Computed values

gas-phase reaction CdMe2 → CdMe + Me by PBE0-D3(BJ) => Cd-C internuclear distance to the outgoing ligand in the undissociated reactant 2.111 Å, total WMBO to the leaving ligand 0.56, compliance-based force constant of the bond that breaks 196 N/m, net charge on the dissociating ligand in the undissociated reactant from Bader analysis -0.37 e, electronic dissociation energy to unrelaxed fragments 307 kJ/mol